Simulation summary

[BEEF-vdW] Y2ZnSn(010) slab (P21/m), 4.2 Å film: electronic DOS in a window of about ±0.2 eV centered on the Fermi energy = 1.455 states/eV per atom
[r2SCAN] Nb5VW4 (P4/mmm), (110) surface, 9.0 Å film: electronic DOS in a window of about ±0.2 eV centered on the Fermi energy = 0.897 states/eV per atom
[MS-PBEl] RuCo2PtAl4 (R-3m): electronic DOS in a window of about ±0.2 eV centered on the Fermi energy = 0.448 states/eV per atom
[r2SCAN] Sc6Sn2O(0001) slab (P-3m1), 5.1 Å film: electronic DOS in a window of about ±0.2 eV centered on the Fermi energy = 1.111 states/eV per atom
[LDA] Mg3AuAg2 (P4/mmm): electronic DOS in a window of about ±0.2 eV centered on the Fermi energy = 0.290 states/eV per atom
[r2SCAN] Sc3Pt2Sn3(10-10) slab (P-62m), 6.4 Å film: electronic DOS in a window of about ±0.2 eV centered on the Fermi energy = 0.575 states/eV per atom
[LDA] LuSn2, slab cut parallel to the (001) plane, about 8 Å thick, with Y for the outermost Lu (remark: doubtful): electronic DOS in a window of about ±0.2 eV centered on the Fermi energy = 0.510 states/eV per atom
[r2SCAN+SOC] ZrTiSb2 (P21): electronic DOS in a window of about ±0.2 eV centered on the Fermi energy = 0.471 states/eV per atom
[LDA] TiNi2Ga(110) slab (P4/mmm), 8.5 Å film: electronic DOS in a window of about ±0.2 eV centered on the Fermi energy = 0.796 states/eV per atom
[LDA] YZnGa3, slab cut parallel to the (100) plane, about 8 Å thick, with Sn for the outermost Ga (remark: doubtful): electronic DOS in a window of about ±0.2 eV centered on the Fermi energy = 0.427 states/eV per atom
[optB86b-vdW] YScIrZn(110) slab (F-43m), 9.5 Å film: electronic DOS in a window of about ±0.2 eV centered on the Fermi energy = 0.821 states/eV per atom
[HSE06] FeNi2(001) slab (Cmcm), 7.0 Å film (remark: doubtful: the cells may be in different spin or electronic states, so their differences needn't come from the stated change): electronic DOS in a window of about ±0.2 eV centered on the Fermi energy = 0.257 states/eV per atom, spin polarization near E_F = -6.40 %, highest spin magnetic moment among all atomic sites = 3.374 μB
[r2SCAN+SOC] LaAg2Zn(11-20) slab (R-3m), 4.6 Å film: electronic DOS in a window of about ±0.2 eV centered on the Fermi energy = 0.924 states/eV per atom
[r2SCAN+rVV10] Zr2FeSi2 (P4/mbm): electronic DOS in a window of about ±0.2 eV centered on the Fermi energy = 0.627 states/eV per atom
[PBEsol] PdCu2Sn4(10-11) slab (R-3m), 7.3 Å film: electronic DOS in a window of about ±0.2 eV centered on the Fermi energy = 0.412 states/eV per atom
[WC] CaMgIn(001) slab (P4/nmm), 16.4 Å film (remark: doubtful): electronic DOS in a window of about ±0.2 eV centered on the Fermi energy = 0.605 states/eV per atom
[r2SCAN] BaRhIn2(001) slab (Cmcm), 8.0 Å film: electronic DOS in a window of about ±0.2 eV centered on the Fermi energy = 0.569 states/eV per atom
[LDA] Ti3Ta2Ru4Co(110) slab (P4mm), 6.4 Å film: electronic DOS in a window of about ±0.2 eV centered on the Fermi energy = 0.817 states/eV per atom
[HISS] manganese aluminum (P4/mmm): electronic DOS in a window of about ±0.2 eV centered on the Fermi energy = 0.369 states/eV per atom, spin polarization near E_F = -52.27 %, highest spin magnetic moment among all atomic sites = 3.681 μB [measured: MnAl (τ, P4/mmm): ordered moment = 1.94 μB (for Mn)]
[r2SCAN+D3(BJ)] Y5Cu4Ga(110) slab (P4/mmm), 4.9 Å film (remark: doubtful): electronic DOS in a window of about ±0.2 eV centered on the Fermi energy = 1.073 states/eV per atom
[PBEsol] ordered Ba0.5Ca0.5Au(110) slab (P4/mmm), 5.3 Å film: electronic DOS in a window of about ±0.2 eV centered on the Fermi energy = 0.683 states/eV per atom
[HSE06] ZrOsAs (P-62m): electronic DOS in a window of about ±0.2 eV centered on the Fermi energy = 0.499 states/eV per atom
[BEEF-vdW] TaRh2 (Cmmm): electronic DOS in a window of about ±0.2 eV centered on the Fermi energy = 0.509 states/eV per atom
[HSE12] CuInSn(101) slab (P42/mmc), 10.9 Å film: electronic DOS in a window of about ±0.2 eV centered on the Fermi energy = 0.300 states/eV per atom